DFT results

Mg2Y3In (P-3m1), (10-10) surface, 9.1 Å film / DFT-r2SCAN / mean distance to the closest neighbouring atom: 3.201 Å / slab thickness between the outermost nuclei: 7.651 Å / shortest interatomic contact: 3.185 Å
Mg3HfNi4 (P4/mmm, No. 123), (110) facet, 6.5 Å film / DFT-r2SCAN / mean distance to the closest neighbouring atom: 2.568 Å / slab thickness between the outermost nuclei: 4.536 Å / shortest interatomic contact: 2.473 Å
Sc5Sb4Se (Immm, No. 71), (100) facet, 8.1 Å film / DFT-r2SCAN / mean distance to the closest neighbouring atom: 2.791 Å / slab thickness between the outermost nuclei: 6.682 Å / shortest interatomic contact: 2.657 Å
LiBa2RuO6 (Fm-3m, No. 225), (110) facet, 8.5 Å film / DFT-r2SCAN / mean distance to the closest neighbouring atom: 2.052 Å / slab thickness between the outermost nuclei: 8.175 Å / shortest interatomic contact: 1.768 Å
AgCu3In (P-1, No. 2), (001) facet, 18.2 Å film / DFT-PBEsol / mean distance to the closest neighbouring atom: 2.559 Å / slab thickness between the outermost nuclei: 17.07 Å / shortest interatomic contact: 2.402 Å
Sc3GaO, film with its surfaces parallel to the (110) planes, about 13 Å thick (on the ordered crystal's own axes), with Y for the outermost Sc / DFT-PBEsol / mean distance to the closest neighbouring atom: 2.317 Å / thickness excluding van der Waals radii: 12.12 Å / distance from a substituted site to the nearest host atom in the film: 2.232 Å
Cr2B (I4/mcm), (101) surface, 9.8 Å film / DFT-r2SCAN / mean distance to the closest neighbouring atom: 2.084 Å / slab thickness between the outermost nuclei: 8.362 Å / shortest interatomic contact: 1.938 Å
AgIn5Sb (I4mm, No. 107), (100) facet, 4.9 Å film / DFT-PBEsol / mean distance to the closest neighbouring atom: 3.073 Å / shortest interatomic contact: 2.797 Å